Calculated properties

DD-r²SCAN predicts that an oxygen–indium divacancy in bixbyite In2O3 (In site with 6 O ligands, mean bond length 2.19 Å, net spin moment 2 μB when the charge is +3 and 1 μB when it is +2) (remark: the same atoms are lower as another defect; the host also self-traps holes; such values missed their lab check) has a vertical optical ionization energy, hole to the valence band, initial charge state +3 of 2.06 eV.